Computed values

Ga2AlN3 (P63mc), Zn substituting for Ga (site 2 of 2), 1 in 16 / DFT (PBEsol) / lattice constant a 3.155 Å / lattice constant c 15.43 Å / mean distance from the doped site to its 4 nearest neighbours 1.990 Å / change in volume per atom 0.138 %
Mg-Cd compound Mg2Cd (Cmcm), Mg-site Zn (next to 6 Cd and 6 Mg), 1 out of 24 / PBE+D3(BJ) (remark: doubtful) / density of states within about 0.4 eV of the Fermi level 0.291 states/eV per atom